At the HSE06 hybrid DFT level, Y4BiP3S4 [I-42m] (remark: doubtful: the cell and its end members may not have kept one structure) shows a mixing enthalpy with respect to P4/nmm YBiS and P4/nmm YPS of 7.549 meV/atom.